First-principles data

Compound; Symmetry; Case; Method; Remark; Result
threefold-coordinated Si atom bonded to two Si and one O, close to the interface of HfO2/SiO2 on Si(001); -; 0.5 Å into the Si from interface 4, the lower (001) face of Si against SiO2, total charge 0, reaction: Si• + H2O → Si-OH + H; RPBE + transition-state theory with a kT/h prefactor; "one path at one site in one model; the released atom ends up bonded, not free; not checked against measurements"; "log10 kf (kf in s⁻¹, ZPE-corrected) at 125 °C 0.1; log10 kf (kf in s⁻¹, ZPE-corrected) at 400 °C 5.6; log10 of the reverse-reaction rate per second with zero-point vibrational energy correction, 125 °C -2.1; log10 of the reverse-reaction rate per second with zero-point vibrational energy correction, 400 °C 4.3"
first transition state in the aqueous cleavage of the Zr-N bond of ZrF3-NHZr(OH)3 (a cluster model of the oxidised surface of a nitride of Zr) by F⁻; -; "3 further explicit waters, etchant at 1 mol/L, a path on which the metal first binds the new group; at this point: Zr-F forms"; ωB97M-V/SMD//B3LYP-D4; -; "Zr(central)–N(leaving) Wiberg index 0.49; intrinsic atomic orbital (IAO) charge on the Zr center 1.86 e; net atomic charge of the leaving N from IAO population analysis -1.00 e; WBI(Zr–F, forming) 0.07"
dissociative electron ionisation of an isolated ZrH3(SH) molecule into ZrH2(SH)⁺, atomic hydrogen and 2 outgoing electrons; -; -; PBE0-D3(BJ)//ωB97X-D3(BJ); not checked against measurements; thermodynamic threshold energy at 0 K 10.08 eV
MoF6 on NH2/OH/NH-terminated amorphous Si2N2O (1.7/3.4/3.4 groups per nm²); -; not dissociated, surface concentration 0.85E14 cm-2; ωB97M-V//r2SCAN+rVV10; "not checked against measurements; one small patch, and a learned potential made the glass; the surface is metastable, as it has a lower form"; binding energy to the surface (negative if bound) -0.65 eV
borosilicate glass with four B to 15 Si (modelled as Si30B8O72); -; reaction B-O + NH3 → B-NH2 + H-O of one molecule with one B-O bond, at one 1.36 Å bond picked for a low transition state, with the attacked B bonded to 3 O, and the leaving O to 1 B and 1 Si at an angle of 141° to the bond, in the product; r2SCAN+rVV10; the glass is a bond-switching model; "distance between the attacked B and the leaving O 2.92 Å; B–N distance (attacked atom to the molecule's N) 1.41 Å; distance of the transferred hydrogen atom from the molecule's nitrogen atom 1.93 Å; internuclear distance r from the migrating H to the leaving-group O 0.97 Å"
adsorbed TaF5 on bare Rh(111); -; not dissociated, surface concentration 1.01E14 cm-2; vdW-DF2; "the same calculation in r2SCAN+rVV10 missed its lab check; counts from the monomer, though the vapour can be largely dimers"; binding energy to the surface (negative if bound) -0.53 eV
gas-phase reaction IrF3 + H2 → IrHF2 + HF; -; -; r2SCAN-D4//PBE0-D3(BJ); "not checked against measurements; oxidative addition wasn't searched"; one-step barrier height in enthalpy at 298 K with respect to the free reactants 3.6 kJ/mol
Σ43 (761)[-111] symmetric tilt grain boundary in diamond-cubic Si; -; -; DFT-HSE06; "not checked against measurements; may depend on the cell's size"; EGB 0.585 J m-2
the reaction N2H4* → NH2NH* + H* on Mo(110) precovered with 1.7 (Cp) per nm²; -; 1.75 nm² cell; RPBE//rev-vdW-DF2; -; "forward activation barrier from the adsorbed reactant 0.57 eV; reverse reaction barrier with respect to separately adsorbed products 1.64 eV"
thermal atomic layer deposition of CoAl from Co2(CO)8, followed by AlI3 and then H2, on the mixed Al/Co-terminated CoAl(110) surface; -; doses: 10 Pa for 2 s then 100 Pa for 10 s then 100 Pa for 10 s, with 5 s purges; a mean-field microkinetic model on r2SCAN+rVV10//rev-vdW-DF2 (worse than guessing on published processes); "this model missed its lab check; growth from the precursor alone may be false; the model has no sink for the precursor's carbon, so any that stays limits growth; the slab's lower magnetic state isn't used; unlimited, CVD-like growth from an endless supply of gas, off the film's composition, with solid Al2O3 favoured; not yet steady"; "net Al atom uptake per ALD cycle at 100 °C 0.00 atoms/nm²; net Co atom uptake per ALD cycle at 100 °C 0.27 atoms/nm²"
gas-phase dissociation As(iPr)Cl2⁺ → AsCl2 + iPr⁺; -; -; ωB97M-V//ωB97X-D3(BJ); not checked against measurements; energy of dissociation at 0 K 0.71 eV
cubic BAs; F-43m; interstitial Ni, neutral; PBEsol (partly with r2SCAN force constants) + T-matrix; not checked against measurements; frequency of resonant phonon scattering 2.0 THz